DFT results

[r²SCAN] Zr4ZnInC2 (Amm2, orthorhombic): cell volume per atom = 17.8 A^3/atom